Simulation summary

| crystal | space group | case | method | remark | result |
|---|---|---|---|---|---|
| Y₃Au₂Ag | P4/mmm, no. 123 | - | HSE06 | - | volume 23.6 Å^3/atom |
| RbCdIrBr₆ | P312, no. 149 | - | r2SCAN | doubtful | effective mass of electrons 4.70 m₀ |
| Al₄PAs₃ | P-4m2, no. 115 | - | r2SCAN-L | - | harmonic mean of the directional hole effective masses 0.298 m₀ |
| Ca₄CoCuAg₂N₂ | I4/mmm, no. 139 | - | r2SCAN | - | calculated bandgap 0.00 eV |
| LiHfNO | Pmmn, no. 59 | - | OFR2 | doubtful | harmonic mean of the directional hole effective masses 0.428 m₀ |
| ZrTi₃Pd₂ | Amm2, no. 38 | - | PBEsol | - | ΔE_f -0.45 eV per atom |
| Mg₅PdGa | P4/mmm, no. 123 | - | revTPSS | - | volume 20.0 Å^3/atom |
| BaIrPdO₆ | P312, no. 149 | (0001)-plane biaxial strain: -2.4%, cell clamped out of plane | r2SCAN | - | lowest ω_opt(Γ) (< 0 if imaginary) 95.06 cm⁻¹ |
| TiNbMo₃Al | Amm2, no. 38 | - | PBEsol | - | density of states within about 0.2 eV of the Fermi energy 0.977 states/eV per atom; intraband plasma frequency ω_p (isotropic average) 4.041 eV; product of resistivity and electron mean free path, averaged over directions 10.29 10⁻¹⁶ Ω m² |
| SrCaO₂ | I4₁/amd, no. 141 | - | LDA | doubtful: it includes the strain energy of another functional's geometry | ΔE_f -3.17 eV per atom |
| CaAlYZn | P4mm | - | SOGGA | - | density of states within about 0.2 eV of the Fermi energy 0.587 states/eV per atom; mean Fermi velocity ⟨v_F⟩ 3.713 10⁵ m/s |
| Cu₂InAlSe₄ | I-42m, no. 121 | - | PBEsol | - | VRH shear modulus G 25.49 GPa; Young's modulus (Voigt–Reuss–Hill average) 68.02 GPa; c11 89.14 GPa; c12 59.36 GPa; c13 57.27 GPa; c33 89.05 GPa |